DFT results

Formula, Space group, System, Method, Average DOS within approximately ±0.2 eV of the Fermi level [states/eV per atom]
LaCoGe2, -, "(001) film, about 8 Å thick, with Cu for the outermost Co", r²SCAN, 0.487
LaNi2Al5, Immm, "(010) surface, 14.0 Å film", r²SCAN, 0.390
BaCuGa2, Cmcm, "(110) surface, 7.8 Å film", HSE12s, 0.623
orthorhombic WSi2C3, No. 44, "(100) facet, slab thickness = 6.1 Å", r²SCAN, 0.427